Calculated properties

## AlMoNbTa (space group P4mm)
LAK results
volume: 17.4 Å³/atom

## Zr2SSe2Te (space group P3m1), on the lattice of Sn2SSe2Te
HSE06+D3(BJ) results
calculated smallest direct gap: 0.796 eV

## Be2BaP2 (space group I4/mmm)
PBEsol results
lowest optical phonon at the zone centre (negative if imaginary): 109.8 cm⁻¹

## CuBa4LiC2O10 (space group I-42m), -0.75% uniaxial strain along [100]
M06-2X results
calculated smallest direct gap: 6.556 eV

## nickel germanate (Ni2GeO4) (space group Fd-3m), -1% biaxial strain in the (001) plane
optB86b-vdW results
net moment: 0.57 μB/atom

## GaIn2AsP2 (space group I-4m2)
DD-r2SCANH+SOC results
calculated band gap: 1.21 eV

## Sn4NiRu (space group R-3m)
PET-OMat-S (machine-learned potential) results
shear modulus (Hill average): 32.31 GPa
Young's modulus (Hill average): 85.85 GPa
elastic constant C11: 119.8 GPa
elastic constant C12: 63.96 GPa
elastic constant C13: 63.26 GPa
elastic constant C33: 129.6 GPa

## V3HfO8 (space group Immm)
PBEsol results
bulk modulus: 236 GPa

## Nb2CSeTe (space group Cm)
vdW-DF2 results
volume: 20.6 Å³/atom

## GaCrS3 (space group Cmc21)
rVV10 results
net moment: 0.60 μB/atom

## GaHf2As3 (space group P-4m2)
r²SCAN results
resistivity from phonons at 300 K (in the basal plane): 22.04 μΩ cm
resistivity from phonons at 300 K (along c): 98.59 μΩ cm
electron-phonon coupling constant λ: 0.472
electrons' mean free path at 300 K: 7.208 nm

## TaLaCa2O6 (space group R-3)
B3LYP results
calculated smallest direct gap: 5.872 eV
shear modulus (Hill average): 66.31 GPa
Young's modulus (Hill average): 169.9 GPa
elastic constant C11: 241.5 GPa
elastic constant C12: 104.1 GPa
elastic constant C13: 70.21 GPa

## NbV3Ni2 (space group Fmm2), on the lattice of Ta3NbNi2
PBEsol results
density of states within about 0.2 eV of the Fermi level: 1.345 states/eV per atom

## PtRhGe (space group F-43m)
LDA results
energy of formation: -0.35 eV/atom

## Ta2SiGe (space group Cmmm)
r²SCAN results
density: 11.88 g/cm³
mean distance to the nearest neighbour: 2.583 Å
lattice constant a: 3.577 Å
lattice constant b: 4.763 Å
lattice constant c: 7.592 Å
mean distance from the Ta site to its 12 nearest neighbours: 2.877 Å

## CrB-type nickel monoboride, +4.5% shear strain between [010] and [100]
r²SCAN results
lowest optical phonon at the zone centre (negative if imaginary): 205.4 cm⁻¹

## Pb4CaSe3S2 (space group Cm)
r²SCAN results
volume: 27.8 Å³/atom

## LaGeN2F (space group Cmcm), -2.4% uniaxial strain along [100], other dimensions held
PET-OMat-S (machine-learned potential) results
lowest optical phonon at the zone centre (negative if imaginary): 61.37 cm⁻¹

## Hf2Pt3 (space group I4/mmm)
OFR2 results
volume: 17.3 Å³/atom

## BiSnPd4 (space group F-43m)
rev-vdW-DF2 results
energy of formation: -0.12 eV/atom

## PdSnF6 (space group R-3m)
RPA@r2SCAN results
remark: doubtful: it includes the strain energy of another functional's geometry
energy of formation: -1.61 eV/atom

## Pd2Au3Ni3 (space group C222)
PBEsol results
energy of formation: 0.07 eV/atom

## Cu4Sn (space group I4/m), -1.6% biaxial strain in the (001) plane
r²SCAN results
lattice constant a: 5.851 Å
lattice constant c: 3.890 Å
density: 9.301 g/cm³
mean distance to the nearest neighbour: 2.526 Å
shortest distance from Sn to its first shell of neighbours: 2.637 Å
longest distance from Sn to its first shell of neighbours: 2.704 Å

## Rb2AuBi (space group Cmcm)
PBEsol results
energy of formation: -0.38 eV/atom